Computed values

sapphire (aluminum(III) oxide), Cl–Y defect pair (Cl(O)–Y(Al)), charge 0, spin 1/2, about C1 symmetry, nucleus: O with 3 Al at 1.79 to 1.90 Å and 1 Y at 2.09 Å, 2.09 Å from the atom with the most spin by HSE06 hybrid DFT (remark: this charge is never the stable one) → a_iso(¹⁷O) 0.26 MHz, anisotropic part b of the ¹⁷O hyperfine interaction (A∥ = a_iso + 2b) -4.27 MHz, C_Q(¹⁷O) 3.24 MHz, η 0.45, ∫(ρ↑ − ρ↓) dV over the atom's Voronoi cell 0.050 electrons, p contribution to the site's PAW-sphere spin magnetisation 0.011 electrons
monoclinic HfO2 (P21/c), Al on Hf's site next to S on O's site, charge 0, spin 1/2, on the O site with 3 Hf at a mean 2.08 Å, about C1 symmetry, nucleus: O with 3 Hf at 2.09 to 2.12 Å, 3.04 Å from the atom with the most spin by DD-PBE0 on HSE06 geometries (remark: this charge is never the stable one) → a_iso(¹⁷O) -4.70 MHz, anisotropic part b of the ¹⁷O hyperfine interaction (A∥ = a_iso + 2b) -3.27 MHz, C_Q(¹⁷O) 1.70 MHz, ∫(ρ↑ − ρ↓) dV over the atom's Voronoi cell 0.022 electrons